trigonal GeLi2Te2 (P-3m1, no. 164) by r²SCAN+rVV10 => net magnetic moment μ 0.0 μB/atom
rhombohedral In2MnNiO6 (R3, no. 146) by r²SCAN+U => volume 11 Å3/atom
tetragonal Li2RuSi (P4/nmm, no. 129) by r2SCAN => net magnetic moment μ 0.0 μB/atom
tetragonal GeMg2P4Sn (I-42m, no. 121) by r2SCAN => calculated band-gap energy 0.8 eV